Computed values

half-Heusler NbFeSb (110) on a cubic ZnGa2O4 (110) substrate
functional: r²SCAN+rVV10
work of separation: 2.27 J/m²
shortest distance across: 1.92 Å
interface dipole: -0.75 eV